{"compound": "Co3 Cs2 S4", "space_group": "Ibam, orthorhombic", "method": "DFT (r2SCAN)", "rigidity modulus [GPa]": 19.8, "Young's modulus E [GPa]": 49.6, "ν": 0.26, "ρ [g/cm^3]": 4.29, "K [GPa]": 33.7, "universal elastic anisotropy index": 0.13}
{"compound": "Co1 Mn1 W1", "space_group": "Imma, orthorhombic", "method": "DFT (r2SCAN)", "rigidity modulus [GPa]": 167, "Young's modulus E [GPa]": 408, "ν": 0.22, "ρ [g/cm^3]": 13.2, "K [GPa]": 244, "universal elastic anisotropy index": 0.08}
{"compound": "Ag1 Y2 Zr1", "space_group": "P4/mmm, tetragonal", "method": "DFT (r2SCAN)", "rigidity modulus [GPa]": 30.6, "Young's modulus E [GPa]": 79.1, "ν": 0.29, "ρ [g/cm^3]": 6.10, "K [GPa]": 64.1, "universal elastic anisotropy index": 1.0}
{"compound": "BaZn2Hf2O7", "space_group": "I4/mmm", "method": "DFT (r2SCAN)", "rigidity modulus [GPa]": 71.5, "Young's modulus E [GPa]": 188, "ν": 0.31, "ρ [g/cm^3]": 8.01, "K [GPa]": 162, "universal elastic anisotropy index": 0.54}
{"compound": "MnInCr2O6", "space_group": "P1", "method": "r2SCAN+U", "rigidity modulus [GPa]": 91.6, "Young's modulus E [GPa]": 239, "ν": 0.30, "ρ [g/cm^3]": 5.83, "K [GPa]": 200, "universal elastic anisotropy index": 0.21}
{"compound": "Ga5 Sc1 Zn1", "space_group": "P4/mmm, tetragonal", "method": "DFT (r2SCAN)", "rigidity modulus [GPa]": 20.5, "Young's modulus E [GPa]": 56.1, "ν": 0.37, "ρ [g/cm^3]": 6.19, "K [GPa]": 72.2, "universal elastic anisotropy index": 0.97}
{"compound": "AuAl5Te8", "space_group": "P-42m", "method": "r2SCAN+rVV10", "rigidity modulus [GPa]": 19.4, "Young's modulus E [GPa]": 49.5, "ν": 0.28, "ρ [g/cm^3]": 5.22, "K [GPa]": 37.2, "universal elastic anisotropy index": 0.77}
{"compound": "Au3 Cu1 La4", "space_group": "Pmm2, orthorhombic", "method": "DFT (r2SCAN)", "rigidity modulus [GPa]": 15.2, "Young's modulus E [GPa]": 42.4, "ν": 0.39, "ρ [g/cm^3]": 9.24, "K [GPa]": 65.0, "universal elastic anisotropy index": 2.7}